Simulation summary

DFT (PBE) predicts that RhPd2 (P-3m1, No. 164) has a theoretical Eg of 0.00 eV.